DFT results

r²SCAN shifted to the HSE06 gap predicts that HLaLiSb in P4/nmm, #129 has a n(E ⊥ c) at 589 nm of 4.52 and a c-axis refractive index at 589 nm of 3.86. DFT-r2SCAN gives Rh₆TaZn₅ in Cmmm, #65 a shear modulus G of 83.8 GPa, a Young's modulus E of 221 GPa, a Poisson's ratio σ of 0.32, a ρ of 11.4 g/cm^3, a bulk modulus of 206 GPa and a universal anisotropy of 0.47.